{"formula": "wurtzite LiBr", "measured": "LiBr (Fm-3m): band gap 7.9 eV; LiBr (NaCl structure, Fm-3m): band gap 7.6 eV", "xc": "QSGW with the vertex", "E_g^dir (QSGW + vertex) [eV]": 8.24, "QP energy gap at the vertex-corrected QSGW level [eV]": 8.24}